Calculated properties

With r2SCAN, we obtain for Lu2ZrO5 (space group C2/c) a theoretical energy band gap of 4.6 eV.
With B3LYP, we obtain for Cu8BeAl7O16 (space group R-3m, rhombohedral) a theoretical energy band gap of 0.0 eV.
Calculations on CuGa2AsTe2 (space group I-4m2, tetragonal) with HSE06+D3 yield a theoretical energy band gap of 1.1 eV.
With r²SCANh, we obtain for CoPt15Se16 (space group Fmmm, orthorhombic) a theoretical energy band gap of 0.7 eV.
Calculations on Ce2InO2 (space group I4/mmm, tetragonal) with r²SCAN+rVV10 yield a theoretical energy band gap of 0.0 eV.
With HSE06, we obtain for Zr4As3 (space group I-43d, cubic) a theoretical energy band gap of 0.0 eV.
Calculations on Nd5Te7 (space group C2/m, monoclinic) with r2SCAN (remark: 4f levels left out) yield a theoretical energy band gap of 0.0 eV.
With HSE06+D3, we obtain for scheelite strontium tungsten oxide a theoretical energy band gap of 6.2 eV.